Simulation summary

Task: estimate the r2SCAN meta-GGA result for SrCeN2 (space group R-3m, rhombohedral).
Answer: calculated density 6.19 g/cm3, formation energy ΔE_cp relative to the most competing phases -115 meV per atom and cohesive energy of the solid 5.24 eV/atom

Task: estimate the r2SCAN meta-GGA result for Ag8Hg3Ge4MoO16 (space group C2).
Answer: calculated density 7.28 g/cm3, formation energy ΔE_cp relative to the most competing phases 200 meV per atom and cohesive energy of the solid 3.70 eV/atom

Q: What does DFT (PBEsol) give for Co2AsTe2 (space group P63/mmc)?
A: The calculated density is 8.15 g/cm3, the formation energy ΔE_cp relative to the most competing phases is 29 meV per atom and the total DOS at the Fermi energy is 0.48 per eV per atom.

Task: estimate the DFT (PBEsol) result for LaNi2In2 (space group C2/m, monoclinic).
Answer: calculated density 8.09 g/cm3, formation energy ΔE_cp relative to the most competing phases 4 meV per atom and total DOS at the Fermi energy 0.60 per eV per atom

Task: estimate the r²SCAN+rVV10 result for CdSbP (space group C2, monoclinic).
Answer: calculated density 5.59 g/cm3, formation energy ΔE_cp relative to the most competing phases 64 meV per atom and cohesive energy of the solid 2.61 eV/atom

Task: estimate the r2SCAN meta-GGA result for Hf2Ta2C3 (space group C2/m).
Answer: calculated density 13.48 g/cm3, cohesive energy of the solid 8.24 eV/atom and total DOS at the Fermi energy 0.28 per eV per atom

Experiment gives HgGa2Te4 (I-4) a density of 6.42 g/cm³ (direct experimental density, not x-ray).
Task: estimate the r2SCAN meta-GGA result for defect chalcopyrite mercury gallium telluride (space group I-4, tetragonal).
Answer: calculated density 6.17 g/cm3, formation energy ΔE_cp relative to the most competing phases -20 meV per atom and cohesive energy of the solid 2.55 eV/atom

Task: estimate the r2SCAN meta-GGA result for HfRhGe (space group Pnma, orthorhombic).
Answer: calculated density 12.02 g/cm3, formation energy ΔE_cp relative to the most competing phases -83 meV per atom, cohesive energy of the solid 6.19 eV/atom and total DOS at the Fermi energy 0.63 per eV per atom

Q: What does r2SCAN meta-GGA give for ScRh2F9 (space group P321, trigonal)?
A: The calculated density is 4.68 g/cm3, the formation energy ΔE_cp relative to the most competing phases is 42 meV per atom and the cohesive energy of the solid is 4.49 eV/atom.

Task: estimate the r²SCANh result for Pb16Ti15GeO48 (space group I4/mmm, tetragonal).
Answer: calculated density 8.41 g/cm3 and formation energy ΔE_cp relative to the most competing phases 38 meV per atom

Q: What does r2SCAN meta-GGA give for MgCdS2 (space group P-4m2, tetragonal)?
A: The calculated density is 3.48 g/cm3, the formation energy ΔE_cp relative to the most competing phases is 17 meV per atom and the cohesive energy of the solid is 3.40 eV/atom.

When ZrGeTe (P4/nmm) is measured, the density is 7.66 g/cm³ (tetragonal, X-ray density).
Q: What does r²SCAN+rVV10 give for ZrGeTe (space group P4/nmm, tetragonal)?
A: The calculated density is 7.07 g/cm3, the cohesive energy of the solid is 5.10 eV/atom and the total DOS at the Fermi energy is 0.177 per eV per atom.

Q: What does r²SCAN+rVV10 give for Cd4TeS3 (space group I-42m, tetragonal)?
A: The calculated density is 5.15 g/cm3, the formation energy ΔE_cp relative to the most competing phases is 23 meV per atom and the cohesive energy of the solid is 2.83 eV/atom.

Task: estimate the r2SCAN meta-GGA result for rock-salt scandium monoxide.
Answer: calculated density 4.61 g/cm3, formation energy ΔE_cp relative to the most competing phases 98 meV per atom, cohesive energy of the solid 6.55 eV/atom and total DOS at the Fermi energy 0.45 per eV per atom

Q: What does r2SCAN meta-GGA give for Zr2Te3 (space group R-3, rhombohedral)?
A: The calculated density is 6.50 g/cm3, the formation energy ΔE_cp relative to the most competing phases is 8 meV per atom, the cohesive energy of the solid is 4.71 eV/atom and the total DOS at the Fermi energy is 0.45 per eV per atom.

Task: estimate the r2SCAN meta-GGA result for CaNd63 (space group Fm-3m, cubic).
Answer: calculated density 6.66 g/cm3, formation energy ΔE_cp relative to the most competing phases 16 meV per atom and total DOS at the Fermi energy 1.33 per eV per atom

Task: estimate the r2SCAN meta-GGA result for Sr2NbN3 (space group C2/c, monoclinic).
Answer: calculated density 4.85 g/cm3, formation energy ΔE_cp relative to the most competing phases -203 meV per atom and cohesive energy of the solid 5.36 eV/atom

Experiment gives Rb2Te (phase not stated) a density of 3.62 g/cm³ (pycnometric).
Q: What does r2SCAN meta-GGA give for anti-PbCl2-type rubidium telluride?
A: The calculated density is 3.54 g/cm3, the formation energy ΔE_cp relative to the most competing phases is 8 meV per atom and the cohesive energy of the solid is 2.45 eV/atom.

Q: What does r2SCAN meta-GGA give for sulvanite-type copper tantalum telluride?
A: The calculated density is 6.91 g/cm3, the formation energy ΔE_cp relative to the most competing phases is -91 meV per atom and the cohesive energy of the solid is 3.92 eV/atom.

Task: estimate the DFT (PBEsol) result for Sc10In3Te3 (space group P-62m, hexagonal).
Answer: calculated density 5.46 g/cm3, formation energy ΔE_cp relative to the most competing phases 9 meV per atom and total DOS at the Fermi energy 0.75 per eV per atom

Task: estimate the r2SCAN meta-GGA result for Cu31Si4Cl (space group Pmm2) (no spin).
Answer: calculated density 8.28 g/cm3, cohesive energy of the solid 3.88 eV/atom and total DOS at the Fermi energy 0.293 per eV per atom

Task: estimate the r²SCAN+rVV10 result for ScAl(BO3)2 (space group R-3, rhombohedral).
Answer: calculated density 3.56 g/cm3, formation energy ΔE_cp relative to the most competing phases -3 meV per atom and cohesive energy of the solid 6.91 eV/atom

Experiment gives FeAsTe (P21/c) a density of 7.98 g/cm³ (arsenopyrite type, 298 K, X-ray density).
Task: estimate the r²SCAN+rVV10 result for FeAsTe (space group P21/c).
Answer: calculated density 8.07 g/cm3, formation energy ΔE_cp relative to the most competing phases -18 meV per atom and cohesive energy of the solid 3.65 eV/atom

Task: estimate the DFT (PBEsol) result for Sc3AsTe2 (space group C2/m, monoclinic).
Answer: calculated density 5.62 g/cm3, formation energy ΔE_cp relative to the most competing phases 41 meV per atom and total DOS at the Fermi energy 0.55 per eV per atom